DFT results

Compound & Case & Functional & Remark & Result \\
\hline
ZrO$_2$ in the polar orthorhombic Pca2_1 phase & on a (011) polar-phase template at +3% epitaxial strain, each phase in its own minimum-energy orientation & r2SCAN+rVV10 & - & Zr effective coordination number 6.4; mean bond length of zirconium atoms 2.154 Å; O effective coordination number 3.3; mean bond length of oxygen atoms 2.154 Å \\
Ruddlesden-Popper phase Sr$_5$Zr$_4$O$_{13}$ & stress-free, space group Cmc21 & r2SCAN+rVV10 & not checked against measurements & effective coordination number (ECoN) of Zr 6; maximum zirconium offset with respect to its site in the ideal structure 0.11 Å; maximum oxygen offset with respect to its site in the ideal structure 0.48 Å \\